Simulation summary

gas-phase dissociative electron attachment e⁻ + n-C3F7OCF=CF2 → CF3CFCF2OCFCF2 + F⁻, parent molecule: perfluoro(propyl vinyl ether)
functional: B2GP-PLYP-D3(BJ)//ωB97X-D3(BJ)
remark: not checked against measurements
thermochemical threshold energy at 0 K: 1.53 eV

the gas-phase dissociative ionization e⁻ + AlH2(NHMe) → AlH2⁺ + NHMe + 2 e⁻
functional: r2SCAN-D4//ωB97X-D3(BJ)
remark: not checked against measurements
thermochemical threshold energy at 0 K: 11.34 eV

gas-phase dissociative ionization e⁻ + EtSH → CH3CH2S + H⁺ + 2 e⁻, parent molecule: ethanethiol
functional: B2GP-PLYP-D3(BJ)//ωB97X-D3(BJ)
remark: not checked against measurements
thermochemical threshold energy at 0 K: 17.14 eV

gas-phase dissociative electron attachment e⁻ + Sn(tBu) → Sn + tBu⁻
functional: r2SCAN-D4//ωB97X-D3(BJ)
remark: not checked against measurements; an atom's spin-orbit lowering may be too small
thermochemical threshold energy at 0 K: 1.80 eV

electron-impact ion-pair formation from gas-phase SiH2(NH2) yielding SiH2⁺ and NH2⁻
functional: ωB97M-V//ωB97X-D3(BJ)
remark: not checked against measurements
thermochemical threshold energy at 0 K: 11.73 eV

the gas-phase dissociative ionization e⁻ + SiH2(NMe2)2 → SiH2(NMe2) + NMe2⁺ + 2 e⁻
functional: CCSD(T)//ωB97X-D3(BJ)
remark: not checked against measurements; a ground state's spin is unsure; the ion is taken intact, though it has a lower isomer
thermochemical threshold energy at 0 K: 12.95 eV

gas-phase ion-pair formation e⁻ + IrMe(CO)3 → IrMe(CO)2⁻ + CO⁺ + e⁻
functional: B2GP-PLYP-D3(BJ)//ωB97X-D3(BJ)
remark: not checked against measurements
thermochemical threshold energy at 0 K: 14.21 eV

the gas-phase dissociative electron attachment e⁻ + CH3CHF → C2H3F + H⁻, parent molecule: 1-fluoroethyl radical
functional: ωB97M-V//ωB97X-D3(BJ)
remark: not checked against measurements
thermochemical threshold energy at 0 K: 0.77 eV

gas-phase reaction e + LaO → O⁺ + La + 2e
functional: ωB97M-V//ωB97X-D3(BJ)
remark: not checked against measurements; includes a large, rough spin-orbit shift; an atom's spin-orbit lowering may be too small
thermochemical threshold energy at 0 K: 21.50 eV

the gas-phase dissociative ionization e⁻ + AlH2(nPr) → AlH(nPr)⁺ + H + 2 e⁻
functional: B2GP-PLYP-D3(BJ)//ωB97X-D3(BJ)
remark: not checked against measurements
thermochemical threshold energy at 0 K: 9.74 eV

the gas-phase dissociative ionization e⁻ + Rh(dmae) → Rh + dmae⁺ (rearranged) + 2 e⁻, dmae: 2-dimethylaminoethoxo
functional: PBE0-D3(BJ)//ωB97X-D3(BJ)
remark: not checked against measurements; a ground state's spin is unsure; an atom's spin-orbit lowering may be too small
thermochemical threshold energy at 0 K: 8.04 eV

gas-phase dissociative electron attachment e⁻ + SnCl3(OEt) → SnCl2(OEt)⁻ + Cl
functional: ωB97M-V//ωB97X-D3(BJ)
remark: not checked against measurements
thermochemical threshold energy at 0 K: -0.22 eV